First-principles data

compound & symmetry & case & functional & remark & result & observed \\
\hline
La2PbZrO6 & R3 & - & DFT-r2SCAN & - & strong-absorption edge at α = 10 × 10⁴ cm⁻¹ 3.628 eV; reflectance at 589 nm 15.60 %; RI at 589 nm 2.305; optical constant k at λ = 589 nm 0.000; RI at 193 nm 2.305; optical constant k at λ = 193 nm 1.472 & - \\
Sr$_{3}$GeO & Pnma, No. 62 & at 2 GPa & MN12-SX & doubtful: the k-mesh, or the interpolation on it, may be too coarse & strong-absorption edge at α = 10 × 10⁴ cm⁻¹ 1.096 eV; reflectance at 589 nm 34.68 %; RI at 589 nm 3.552; optical constant k at λ = 589 nm 1.014 & - \\
AGSe & P4$_{2}$/m, No. 84 & on the lattice of AuGaSe2 & DFT-PBEsol & - & strong-absorption edge at α = 10 × 10⁴ cm⁻¹ 2.728 eV; reflectance at 589 nm 23.46 %; RI at 589 nm 2.879; optical constant k at λ = 589 nm 0.000; RI at 193 nm 1.887; optical constant k at λ = 193 nm 2.070 & unstrained AgGaSe2 (chalcopyrite, I-42d): refractive index 2.8 \\
IrAsTe & Pca2$_{1}$, No. 29 & -1.5% uniaxial strain along [010] & TASK & - & strong-absorption edge at α = 10 × 10⁴ cm⁻¹ 2.209 eV; reflectance at 589 nm 43.56 %; RI at 589 nm 4.868; optical constant k at λ = 589 nm 0.267; RI at 193 nm 2.000; optical constant k at λ = 193 nm 2.649 & - \\
Pb$_{3}$Cl$_{2}$Br$_{4}$ & P$\bar{3}$m1, No. 164 & - & HSE12s & - & strong-absorption edge at α = 10 × 10⁴ cm⁻¹ 4.497 eV; reflectance at 589 nm 14.35 %; RI at 589 nm 2.220; optical constant k at λ = 589 nm 0.000; RI at 193 nm 2.420; optical constant k at λ = 193 nm 2.417 & - \\
cubic potassium cadmium fluoride & Pm$\bar{3}$m, No. 221 & - & DFT-r2SCAN & - & strong-absorption edge at α = 10 × 10⁴ cm⁻¹ 5.958 eV; reflectance at 589 nm 3.637 %; RI at 589 nm 1.471; optical constant k at λ = 589 nm 0.000; RI at 193 nm 1.724; optical constant k at λ = 193 nm 0.270 & KCdF3 (Pnma): refractive index 1.46 (at 589 nm) \\
ordered GaSb$_{0.6}$As$_{0.4}$ & C2, No. 5 & - & HSEsol & - & strong-absorption edge at α = 10 × 10⁴ cm⁻¹ 2.022 eV; reflectance at 589 nm 43.36 %; RI at 589 nm 4.759; optical constant k at λ = 589 nm 0.665; RI at 193 nm 1.067; optical constant k at λ = 193 nm 2.663 & - \\
barium indate & P2$_{1}$/c, No. 14 & - & DFT-HSE06 & - & strong-absorption edge at α = 10 × 10⁴ cm⁻¹ 4.154 eV; reflectance at 589 nm 7.967 %; RI at 589 nm 1.786; optical constant k at λ = 589 nm 0.000; RI at 193 nm 1.944; optical constant k at λ = 193 nm 0.313 & - \\
zinc oxide & F$\bar{4}$3m, No. 216 & +1.12% shear strain between [110] and [001] & DFT-HSE06 & - & strong-absorption edge at α = 10 × 10⁴ cm⁻¹ 2.566 eV; reflectance at 589 nm 14.95 %; RI at 589 nm 2.261; optical constant k at λ = 589 nm 0.000; RI at 193 nm 1.921; optical constant k at λ = 193 nm 0.413 & unstrained ZnO (wurtzite, P63mc): refractive index 2.029 (one of two listed values) \\
AuS$_{2}$TaO$_{7}$ & Cmcm, No. 63 & on the lattice of AgS2TaO7 & rev-vdW-DF2 & - & strong-absorption edge at α = 10 × 10⁴ cm⁻¹ 3.416 eV; reflectance at 589 nm 16.31 %; RI at 589 nm 2.354; optical constant k at λ = 589 nm 0.039; RI at 193 nm 1.745; optical constant k at λ = 193 nm 1.060 & - \\
Pb$_{6}$S$_{2}$SeTe$_{3}$ & C2/m, No. 12 & -0.75% biaxial strain in the (001) plane & DFT-HSE06 & - & strong-absorption edge at α = 10 × 10⁴ cm⁻¹ 1.763 eV; reflectance at 589 nm 53.52 %; RI at 589 nm 6.184; optical constant k at λ = 589 nm 1.269; RI at 193 nm 0.847; optical constant k at λ = 193 nm 1.511 & - \\
Cu$_{2}$BiSbS$_{2}$F$_{4}$ & Amm2, No. 38 & - & B3PW91 & - & strong-absorption edge at α = 10 × 10⁴ cm⁻¹ 3.854 eV; reflectance at 589 nm 16.35 %; RI at 589 nm 2.358; optical constant k at λ = 589 nm 0.000; RI at 193 nm 2.254; optical constant k at λ = 193 nm 1.119 & - \\
NaYbF$_{3}$ & Pm$\bar{3}$m, No. 221 & - & DFT-PBEsol & - & strong-absorption edge at α = 10 × 10⁴ cm⁻¹ 6.364 eV; reflectance at 589 nm 3.218 %; RI at 589 nm 1.437; optical constant k at λ = 589 nm 0.000; RI at 193 nm 1.595; optical constant k at λ = 193 nm 0.160 & - \\
chalcopyrite AgAlSe2 & I-42d & - & DFT-PBEsol & - & strong-absorption edge at α = 10 × 10⁴ cm⁻¹ 2.663 eV; reflectance at 589 nm 26.23 %; RI at 589 nm 3.083; optical constant k at λ = 589 nm 0.220; RI at 193 nm 2.019; optical constant k at λ = 193 nm 2.064 & refractive index 2.47 (chalcopyrite) \\
cadmium germanium phosphide & P$\bar{4}$m2, No. 115 & on the lattice of CdSnP2 & mTASK & doubtful: so small a gap may close between the k-points & strong-absorption edge at α = 10 × 10⁴ cm⁻¹ 1.615 eV; reflectance at 589 nm 25.19 %; RI at 589 nm 2.824; optical constant k at λ = 589 nm 0.691; RI at 193 nm 2.080; optical constant k at λ = 193 nm 2.212 & unstrained CdGeP2 (chalcopyrite, I-42d): refractive index 3.15 (at 10600 nm) \\
Cu$_{3}$AgZn$_{2}$Si$_{2}$Te$_{8}$ & C2, No. 5 & - & TASK & - & strong-absorption edge at α = 10 × 10⁴ cm⁻¹ 1.877 eV; reflectance at 589 nm 28.51 %; RI at 589 nm 3.138; optical constant k at λ = 589 nm 0.660; RI at 193 nm 2.179; optical constant k at λ = 193 nm 1.976 & - \\
MoSe2 & P-6m2 & at 0.5 GPa & r2SCAN+D3(BJ) & - & strong-absorption edge at α = 10 × 10⁴ cm⁻¹ 1.754 eV; reflectance at 589 nm 40.57 %; RI at 589 nm 4.418; optical constant k at λ = 589 nm 0.615; RI at 193 nm 1.430; optical constant k at λ = 193 nm 2.420 & MoSe2 (2H, P63/mmc) at ambient pressure: refractive index 4.83 (at 750 nm, Kramers-Kronig reflectivity) \\
MgZnC & P4$_{2}$22, No. 93 & - & DFT-HSE06 & - & strong-absorption edge at α = 10 × 10⁴ cm⁻¹ 2.771 eV; reflectance at 589 nm 26.79 %; RI at 589 nm 3.129; optical constant k at λ = 589 nm 0.217; RI at 193 nm 2.426; optical constant k at λ = 193 nm 2.080 & - \\
Ag2CdSiS2Se2 & C2 & - & DFT-HSE06 & - & strong-absorption edge at α = 10 × 10⁴ cm⁻¹ 3.404 eV; reflectance at 589 nm 19.67 %; RI at 589 nm 2.588; optical constant k at λ = 589 nm 0.113; RI at 193 nm 2.198; optical constant k at λ = 193 nm 1.465 & - \\
Ba$_{2}$Sc$_{2}$O$_{5}$ & Pbam, No. 55 & at 6 GPa & DFT-PBEsol & - & strong-absorption edge at α = 10 × 10⁴ cm⁻¹ 4.394 eV; reflectance at 589 nm 15.19 %; RI at 589 nm 2.277; optical constant k at λ = 589 nm 0.000; RI at 193 nm 2.328; optical constant k at λ = 193 nm 1.222 & - \\
selenium dioxide & P4$_{2}$/mbc, No. 135 & at 3 GPa & r2SCAN+D3(BJ) & - & strong-absorption edge at α = 10 × 10⁴ cm⁻¹ 4.322 eV; reflectance at 589 nm 14.27 %; RI at 589 nm 2.214; optical constant k at λ = 589 nm 0.000; RI at 193 nm 2.093; optical constant k at λ = 193 nm 1.388 & SeO2 (P42/mbc) at ambient pressure: refractive index 1.76 (at 589 nm) \\
Pb$_{2}$Cd$_{3}$SnS$_{6}$ & P3m1, No. 156 & - & MS-PBEl & - & strong-absorption edge at α = 10 × 10⁴ cm⁻¹ 1.546 eV; reflectance at 589 nm 41.73 %; RI at 589 nm 4.339; optical constant k at λ = 589 nm 1.131; RI at 193 nm 1.124; optical constant k at λ = 193 nm 1.671 & - \\
YLuC$_{3}$N$_{6}$ & Cm, No. 8 & on the lattice of YScC3N6 & DFT-HSE06 & - & strong-absorption edge at α = 10 × 10⁴ cm⁻¹ 5.022 eV; reflectance at 589 nm 13.42 %; RI at 589 nm 2.156; optical constant k at λ = 589 nm 0.000; RI at 193 nm 2.614; optical constant k at λ = 193 nm 1.054 & - \\
ordered Mg$_{0.5}$Cd$_{0.5}$Se & Amm2, No. 38 & - & DFT-r2SCAN & - & strong-absorption edge at α = 10 × 10⁴ cm⁻¹ 3.252 eV; reflectance at 589 nm 19.51 %; RI at 589 nm 2.575; optical constant k at λ = 589 nm 0.122; RI at 193 nm 2.264; optical constant k at λ = 193 nm 1.443 & - \\